{"compound": "Ge", "space_group": "Ia-3", "system": "Ga substituting for Ge, 1 in 32", "method": "LDA", "substitution energy [eV]": -0.07}
{"compound": "Zn₆S₄SeTe", "space_group": "P3m1", "system": "neutral vacant sulfur site (site 1 of 4), supercell of 36 atoms", "method": "PBEsol", "mean outward shift of the defect site's first shell of neighbours [Å]": -0.268, "largest shift of a host atom [Å]": 0.548}
{"compound": "NiCu₂Al₃", "space_group": "P3̄m1", "system": "(101̄0)-oriented surface, film 3.6 angstroms in thickness", "method": "revPBE", "theoretical band gap [eV]": 0.00}
{"compound": "HfZr₂TiO₈", "space_group": "Pm", "system": "neutral hydrogen interstitial, supercell of 24 atoms", "method": "LDA", "theoretical widest gap near the Fermi level [eV]": 3.354, "theoretical gap between filled and empty levels [eV]": 0.000}
{"compound": "RuNiSi₂", "space_group": "P4/mmm", "system": "(1 1 0)-oriented surface, film 6.2 angstroms in thickness", "method": "PBE", "remark": "doubtful: it includes the strain energy of another functional's geometry", "surface energy [J/m2]": 0.95}
{"compound": "PdTe₂", "space_group": "P3̄m1", "system": "(112̄0)-oriented surface, film 8.1 angstroms in thickness", "method": "PBEsol", "work function [eV]": 4.70}
{"compound": "rock-salt YSe", "system": "phosphorus substitutional on selenium, 25% P substitution", "method": "revPBE", "remark": "doubtful", "density of states within about 0.4 eV of the Fermi level [states/eV per atom]": 0.436}
{"compound": "wurtzite CuCl", "space_group": "P6₃mc", "system": "(112̄0)-oriented surface, film 5.7 angstroms in thickness", "method": "PBE+D3(BJ)", "electron affinity [eV]": 3.40}
{"compound": "FeCoNi", "space_group": "P2/m", "system": "(0 0 1)-oriented surface, film 6.1 angstroms in thickness", "method": "PBE", "net magnetic moment [μB/atom]": 1.71}
{"compound": "Pt₂GeSi", "space_group": "P2₁", "system": "(0 0 1)-oriented surface, film 16.3 angstroms in thickness", "method": "PBEsol", "work function [eV]": 4.78}
{"compound": "delafossite CuInO₂", "space_group": "R3̄m", "system": "(112̄0)-oriented surface, film 10.1 angstroms in thickness", "method": "PBEsol+D3", "ionization energy [eV]": 4.70}
{"compound": "Ru4GeSi3", "space_group": "R3", "system": "neutral Ge-on-Si antisite, 32-atom cell, from the pure elements", "method": "PET-OMAD-S (machine-learned potential)", "formation energy [eV]": 0.80}
{"compound": "YLuCl₆", "space_group": "C2", "method": "PBE+D3(BJ)", "bulk modulus [GPa]": 12}
{"compound": "Ga₃AlP₃As", "space_group": "R3m", "method": "vdW-DF-C09", "theoretical band gap [eV]": 1.43}
{"compound": "YCu", "system": "(110)-oriented film, roughly 7 Å in thickness, outermost Y sites occupied by Sc", "method": "PBE", "mean distance to the nearest neighbour [Å]": 2.829, "height between the outermost atoms [Å]": 4.466, "distance from a replaced site to the nearest atom of the rest of the film [Å]": 2.831}
{"compound": "Sr₂ZrTiO₆", "space_group": "P4/mmm", "method": "rigid-ion Morse (force field)", "volume [Å³/atom]": 13.2}
{"compound": "Sn₂SiGe₃", "space_group": "P3m1", "system": "(112̄0)-oriented surface, H-passivated thin film, t = 8.5 Å", "method": "PBE", "electron affinity [eV]": 3.76}
{"compound": "MoRuN2", "space_group": "P63/mmc", "method": "PBE", "density of states within about 0.4 eV of the Fermi level [states/eV per atom]": 0.756}
{"compound": "BaCdPF", "space_group": "P4/nmm", "system": "(1 0 0)-oriented surface, film 4.3 angstroms in thickness", "method": "PBEsol", "mean distance to the nearest neighbour [Å]": 2.529, "distance between the film's outermost nuclei [Å]": 2.206, "shortest distance between two atoms [Å]": 2.522}
{"compound": "B₂NP", "space_group": "Cm", "system": "zinc substitutional on boron (site 4 of 6), 5.56% Zn substitution", "method": "PBE", "remark": "doubtful", "net spin moment of the cell [μB]": 0.332, "largest spin moment on one atom [μB]": 0.070}
{"compound": "In₃AlGa₂P₂As₄", "space_group": "C222", "method": "PBE", "density [g/cm³]": 4.743, "mean distance to the nearest neighbour [Å]": 2.502, "lattice constant a [Å]": 5.868, "lattice constant b [Å]": 17.62, "lattice constant c [Å]": 5.908, "mean distance from Ga to its 4 nearest neighbours [Å]": 2.471}
{"compound": "HfTiN", "space_group": "Cmmm", "system": "(0 1 0)-oriented surface, film 11.2 angstroms in thickness", "method": "PBEsol", "surface energy [J/m2]": 2.85}
{"compound": "SrFe₂As₂", "space_group": "I4/mmm", "system": "(1 0 1)-oriented surface, film 11.3 angstroms in thickness", "method": "PBE", "remark": "doubtful", "mean distance to the nearest neighbour [Å]": 2.485, "distance between the film's outermost nuclei [Å]": 10.26, "shortest distance between two atoms [Å]": 2.263}
{"compound": "Mg₃ZnO₄", "space_group": "Pm3̄m", "system": "indium substitutional on magnesium, 1 in every 12 substituted", "method": "LDA", "theoretical widest gap near the Fermi level [eV]": 1.730, "theoretical gap between filled and empty levels [eV]": 0.000}
{"compound": "HfZrCN", "space_group": "R3m", "system": "O substituting for N, 25% O", "method": "LDA", "density of states within about 0.4 eV of the Fermi level [states/eV per atom]": 0.253}
{"compound": "MoGeSi", "space_group": "I4mm", "system": "neutral carbon interstitial, 27-site supercell, all Δμ = 0 relative to the elemental phases", "method": "LDA", "remark": "doubtful: it includes the strain energy of another functional's geometry", "formation energy [eV]": 3.47}
{"compound": "HfPdSi", "system": "(001) film, about 11 Å thick", "method": "WC", "remark": "doubtful", "work function [eV]": 3.92}
{"compound": "K₂Ba₃Sr₃", "space_group": "R3m", "method": "PBE", "density of states within about 0.2 eV of the Fermi level [states/eV per atom]": 1.417}
{"compound": "KLuF₄", "space_group": "R3̄m", "method": "PBE", "volume [Å³/atom]": 16.1}
{"compound": "Al₃B₂P₅", "space_group": "Imm2", "system": "(1 0 0)-oriented surface, film 5.4 angstroms in thickness", "method": "HSE06@PBE", "theoretical band gap [eV]": 0.72}
{"compound": "Fe2GeO4", "space_group": "Fd-3m", "method": "LDA", "formation energy [eV/atom]": -1.51}
{"compound": "beta-Si₃N₄", "system": "(0001)-oriented surface, film 7.2 angstroms in thickness", "lab value": "Si3N4 (phase not stated): mean surface energy = 1.8 J/m² (clean powder)", "method": "PBE+D3", "remark": "doubtful: it includes the strain energy of another functional's geometry", "surface energy [J/m2]": 3.03}